[r2SCAN+rVV10//rev-vdW-DF2] reaction Cu(acac)* → Cu(CH3C(O)CHC(CH2)O)* + H* on Cu(111), acac: acetylacetonate (remark: this method puts whole depositions too far uphill): surface reaction energy ΔE, each adsorbate in its own cell = 0.30 eV
[rev-vdW-DF2//r2SCAN+rVV10] Mo(110) with 0.9 Cl per nm² on its terrace, etch step *MoCl2 + *Cl → MoCl3(g) (the Mo is an adatom, and takes Cl from the terrace), 1.12 nm² cell (remark: not checked against measurements; other bonds change too; the open-shell product is less sure): net reaction energy after product desorption = 5.96 eV, energy to desorb the gaseous product = 5.34 eV, desorption energy of the gas-phase product from its most stable adsorbed configuration found = 5.25 eV
[rev-vdW-DF2] C–H activation step C5H6(a) → C5H5(a) + H(a) on tungsten (110) (remark: not checked against measurements): surface reaction energy ΔE, each adsorbate in its own cell = -0.61 eV
[r2SCAN+rVV10//rev-vdW-DF2] reaction MoCl* + H* → Mo* + HCl* on Mo/N-terminated β-Mo2N(001) (remark: this method puts whole depositions too far uphill): surface reaction energy ΔE, each adsorbate in its own cell = 2.64 eV
[RPBE//rev-vdW-DF2] reaction Ru(EtCp)(dmpd)* → Ru(CH3C(CH)CHC(CH2)CH3)(EtCp)* + H* on Ru(0001), dmpd: 2,4-dimethylpentadienyl (remark: this method puts whole depositions too far uphill; an adsorbed state has a lower form, perhaps behind a barrier): surface reaction energy ΔE, each adsorbate in its own cell = -1.98 eV
[rev-vdW-DF2//r2SCAN+rVV10] hydrogen-covered silicon (001)-2×1 surface with its in-plane lattice parameter changed by −3.0%, reaction H* + H* → H2(g) (recombinative desorption) at the two atoms of one dimer (Si-H and Si-H), lateral cell area of 2.22 nm² (remark: not checked against measurements): energy of reaction to the separated products = 1.94 eV, ΔE(ads. products), pre-desorption reaction energy = 1.87 eV, desorption energy of the volatile product = 0.07 eV
[optB88-vdW//rev-vdW-DF2] the reaction Si2H6* + Cl* → SiH3SiH2* + HCl* on Rh(111) precovered with 6.0 Cl per nm², 1.01 nm² cell (remark: not checked against measurements; it may split as it lands; a bond is so stretched that an adsorbate may be little more than its pieces; an adsorbed state may be short-lived): surface reaction energy ΔE, each adsorbate in its own cell = -2.00 eV
[optB88-vdW//r2SCAN+rVV10] a-SiO2 (4.1 OH/nm²), reaction ethanedithiol → C2H5S2* + H* (by S-H scission, opening one of the surface's Si-O bonds; ethanedithiol = 1,2-ethanedithiol), slab cell with a surface area of 1.45 nm² (remark: not checked against measurements; one patch of a glass that a learned potential made; the slab has a lower form): reaction energy to the adsorbed products, relative to the separated reactants = -0.54 eV